DFT results

Q: What does SCAN+rVV10 give for substitutional Ca on the Rb site (CaRb) in RbKAuSb (space group P21/m) (1 of 8 replaced) (remark: doubtful: it includes the strain energy of another functional's geometry)?
A: The energy of substitution is 0.54 eV.

Q: What does r2SCAN give for substitutional Ag on the Nb site (AgNb) (5-fold site) in BaNb4O6 (space group P4/mmm) (1 of 16 replaced)?
A: The energy of substitution is 4.03 eV.

Q: What does r2SCAN give for substitutional Au on the Ni site (AuNi) (site 1 of 2) in Ni2CuAl (space group I-4m2) (1 of 16 replaced) (remark: doubtful: it includes the strain energy of another functional's geometry)?
A: The energy of substitution is 0.38 eV.

Q: What does MACE-MPA-0 (machine-learned potential) give for substitutional Ni on the Si site (NiSi) in Mn2CoSi (space group Pmmm) (1 of 8 replaced)?
A: The energy of substitution is 1.73 eV.

Task: estimate the LDA result for Hg substituting for Ga in CdGaNO (space group Pca21) (1 in 8) (remark: doubtful: it includes the strain energy of another functional's geometry).
Answer: energy of substitution 5.12 eV

Q: What does PBEsol give for substitutional Pb on the In site (PbIn) (site 1 of 5) in In5GaP4Sb2 (space group Pm) (1 of 10 replaced)?
A: The energy of substitution is 1.23 eV.

Task: estimate the MS2 result for substitutional Be on the Ir site (BeIr) in rutile-type iridium dioxide (1 of 8 replaced) (remark: doubtful: it includes the strain energy of another functional's geometry).
Answer: energy of substitution -2.66 eV

Q: What does BEEF-vdW give for substitutional Nb on the Hf site (NbHf) in HfIrCu4 (space group F-43m) (1 of 4 replaced)?
A: The energy of substitution is 0.80 eV.

Q: What does optB88-vdW give for substitutional Pt on the Ir site (PtIr) in SrIr2Ge2 (space group I4/mmm) (1 of 10 replaced) (remark: doubtful: it includes the strain energy of another functional's geometry)?
A: The energy of substitution is -0.25 eV.

Q: What does PET-OMAD-S (machine-learned potential) give for substitutional B on the N site (BN) in antiperovskite copper palladium nitride (1 of 7 replaced)?
A: The energy of substitution is 0.08 eV.

Q: What does HSE06 give for substitutional Se on the N site (SeN) in Zr2InN MAX phase (1 of 8 replaced) (remark: doubtful: it includes the strain energy of another functional's geometry)?
A: The energy of substitution is 3.13 eV.

Q: What does HSE06 give for substitutional Pb on the In site (PbIn) in Mg7In (space group Fm-3m) (1 of 8 replaced) (remark: doubtful)?
A: The energy of substitution is 0.09 eV.

Q: What does r2SCAN-L give for substitutional Si on the vanadium site (Si_V) in A15 V3Ge (1 of 24 replaced) (remark: doubtful: it includes the strain energy of another functional's geometry)?
A: The energy of substitution is 0.22 eV.

Q: What does PET-OMat-S (machine-learned potential) give for Sb substituting for Te in HfVS2Te2 (space group P2/m) (1 in 8) (remark: doubtful: it includes the strain energy of another functional's geometry)?
A: The energy of substitution is 1.06 eV.

Task: estimate the PET-OMat-S (machine-learned potential) result for substitutional Fe on the Hf site (FeHf) in CdI2-type hafnium(IV) telluride (1 of 9 replaced) (remark: doubtful: it includes the strain energy of another functional's geometry).
Answer: energy of substitution 3.11 eV

Task: estimate the r2SCAN result for substitutional Te on the Sb site (TeSb) in ordered CaAuP0.5Sb0.5 (space group P3m1) (1 of 9 replaced) (remark: doubtful).
Answer: energy of substitution 0.09 eV